PET-OMat-S (machine-learned potential) gives C3 Mo2 Ti2 (C2/m) (+2.25% isotropic strain within the (001) plane) (remark: without LO-TO splitting) a top zone-centre optical mode of 707 cm⁻¹.